At the r²SCAN+rVV10 level, the reaction Si-O + HCl → Si-Cl + H-O of one molecule with one Si-O bond in fluorosilicate glass (SiOF) with 7% F (modelled as Si36F8O68) (at one 1.62 Å bond picked for a low transition state, with the attacked Si bonded to 4 O, and the leaving O to 2 Si at an angle of 131° to the bond, at the transition state) (remark: the glass is a bond-switching model; leaves out any barrier to the bond's final parting; a higher saddle may lie on the way) shows a Si(attacked)–O(leaving) distance of 1.78 Å, a distance between the attacked Si and the Cl of the molecule of 2.46 Å, a distance between the Cl of the molecule and the transferred H of 1.89 Å and a d(O_leaving–H_transferred) of 1.03 Å. At the r²SCAN+rVV10 level, the reaction Si-OH + HF → Si-F + H2O of one molecule with one Si-OH bond in a-SiO<sub>2</sub> with OH:Si = 1:6 (Si<sub>36</sub>O<sub>75</sub>H<sub>6</sub> cell) (at one 1.61 Å bond picked as typical, with the attacked Si bonded to 4 O, and the leaving O to 1 H and 1 Si at an angle of 124° to the bond, with the molecule beside it, before it reacts) (remark: the glass is a bond-switching model) shows a Si(attacked)–O(leaving) distance of 1.61 Å, a distance between the attacked Si and the F of the molecule of 4.67 Å, a distance between the F of the molecule and the transferred H of 0.97 Å and a d(O_leaving–H_transferred) of 3.56 Å. According to r²SCAN+rVV10, the reaction Si-O + HF → Si-F + H-O of one molecule with one Si-O bond in phosphosilicate glass with one P to eight Si (modelled as Si32P4O74) (at one 1.62 Å bond picked as typical, with the attacked Si bonded to 4 O, and the leaving O to 2 Si at an angle of 148° to the bond, with the molecule beside it, before it reacts) (remark: the glass is a bond-switching model) has a Si(attacked)–O(leaving) distance of 1.63 Å, a distance between the attacked Si and the F of the molecule of 2.68 Å, a distance between the F of the molecule and the transferred H of 0.96 Å and a d(O_leaving–H_transferred) of 3.24 Å. At the r²SCAN+rVV10 level, the reaction Si-O + NH3 → Si-NH2 + H-O of one molecule with one Si-O bond in organosilicate glass (SiCOH) with CH2 as a quarter of its bridges (modelled as Si32C16O48H32) (at one 1.62 Å bond picked for a low product, with the attacked Si bonded to 4 O, and the leaving O to 2 Si at an angle of 131° to the bond, with the molecule beside it, before it reacts) (remark: the glass is a bond-switching model) shows a Si(attacked)–O(leaving) distance of 1.62 Å, a distance between the attacked Si and the N of the molecule of 5.53 Å, a distance between the N of the molecule and the transferred H of 1.02 Å and a d(O_leaving–H_transferred) of 5.96 Å. At the r²SCAN+rVV10 level, the reaction Si-O + H2O → Si-OH + H-O of one molecule with one Si-O bond in normal-density SiO<sub>2</sub> continuous random network generated by bond switching (product of attack on a representative 1.61 Å Si–O bond, attacked Si initially coordinated by 4 O, leaving O by 2 Si at 166° to that bond) (remark: the glass is a bond-switching model; other bonds change too; the attacked bond doesn't fully break) shows a Si(attacked)–O(leaving) distance of 1.94 Å, a distance between the attacked Si and the O of the molecule of 1.75 Å, a distance between the O of the molecule and the transferred H of 3.06 Å and a d(O_leaving–H_transferred) of 0.97 Å. According to r²SCAN+rVV10, the reaction Si-O + H2 → Si-H + H-O of one molecule with one Si-O bond in methylated silica glass (SiCOH) with equal numbers of methyl groups and Si atoms (simulation cell Si<sub>22</sub>C<sub>22</sub>O<sub>33</sub>H<sub>66</sub>) (at one 1.63 Å bond picked for a low product, with the attacked Si bonded to 3 O and 1 C, and the leaving O to 2 Si at an angle of 135° to the bond, with the molecule beside it, before it reacts) (remark: the glass is a bond-switching model) has a Si(attacked)–O(leaving) distance of 1.63 Å, an internuclear distance r between the target silicon and the molecule's hydrogen atom that attacks it of 3.14 Å, a H(attacking)–H(transferred) distance of 0.74 Å and a d(O_leaving–H_transferred) of 2.24 Å. At the r²SCAN+rVV10 level, the reaction Si-O + H2O → Si-OH + H-O of one molecule with one Si-O bond in amorphous SiOCN containing 11 atomic percent hydrogen (modeled as Si<sub>40</sub>O<sub>40</sub>N<sub>18</sub>C<sub>10</sub>H<sub>14</sub>) (at one 1.63 Å bond picked as typical, with the attacked Si bonded to 2 O, 1 N and 1 C, and the leaving O to 2 Si at an angle of 126° to the bond, with the molecule beside it, before it reacts) (remark: the glass is a bond-switching model) shows a Si(attacked)–O(leaving) distance of 1.63 Å, a distance between the attacked Si and the O of the molecule of 4.08 Å, a distance between the O of the molecule and the transferred H of 0.98 Å and a d(O_leaving–H_transferred) of 3.00 Å. At the r²SCAN+rVV10 level, the reaction Si-O + CH3OH → Si-OCH3 + H-O of one molecule with one Si-O bond in low-k organosilicate glass (SiCOH) with a 2:3 CH3:Si ratio (Si<sub>27</sub>C<sub>18</sub>O<sub>45</sub>H<sub>54</sub> supercell) (in the final state, for one site chosen for a low-lying TS (bond length 1.63 Å, attacked Si neighbors: 4 O, leaving O neighbors: 2 Si, Si–O–Si angle: 134°)) (remark: the glass is a bond-switching model) shows a Si(attacked)–O(leaving) distance of 3.79 Å, a distance between the attacked Si and the O of the molecule of 1.64 Å, a distance between the O of the molecule and the transferred H of 1.73 Å and a d(O_leaving–H_transferred) of 0.98 Å. At the r²SCAN+rVV10 level, the reaction Si-O + H2O → Si-OH + H-O of one molecule with one Si-O bond in organosilicate glass (SiCOH) with CH3/Si = 1/3 (Si<sub>30</sub>C<sub>10</sub>O<sub>55</sub>H<sub>30</sub> model) (product of attack on a representative 1.6 Å Si–O bond, attacked Si initially coordinated by 4 O, leaving O by 2 Si at 145° to that bond) (remark: the glass is a bond-switching model) shows a Si(attacked)–O(leaving) distance of 3.48 Å, a distance between the attacked Si and the O of the molecule of 1.61 Å, a distance between the O of the molecule and the transferred H of 1.76 Å and a d(O_leaving–H_transferred) of 0.97 Å. According to r²SCAN+rVV10, the reaction Si-O + HF → Si-F + H-O of one molecule with one Si-O bond in amorphous Hf2Si2O5N2 (at one 1.6 Å bond picked for a low transition state, with the attacked Si bonded to 3 O and 1 N, and the leaving O to 1 Si and 1 Hf at an angle of 137° to the bond, in the product) (remark: a learned potential made the glass; other bonds change too; the attacked bond doesn't fully break) has a Si(attacked)–O(leaving) distance of 1.75 Å, a distance between the attacked Si and the F of the molecule of 1.78 Å, a distance between the F of the molecule and the transferred H of 3.19 Å and a d(O_leaving–H_transferred) of 0.98 Å. At the r²SCAN+rVV10 level, the reaction Si-O + HCl → Si-Cl + H-O of one molecule with one Si-O bond in amorphous Si<sub>42</sub>C<sub>10</sub>O<sub>64</sub> cell representing H-free SiOC with 9 at.% C (one 1.65 Å bond in a 92° Si–O–Si bridge, selected for low TS energy, attack at the Si center bearing 3 O and 1 C, leaving O shared by 2 Si, evaluated with the still intact molecule next to the bond) (remark: the glass is a bond-switching model) shows a Si(attacked)–O(leaving) distance of 1.66 Å, a distance between the attacked Si and the Cl of the molecule of 4.20 Å, a distance between the Cl of the molecule and the transferred H of 1.31 Å and a d(O_leaving–H_transferred) of 1.69 Å.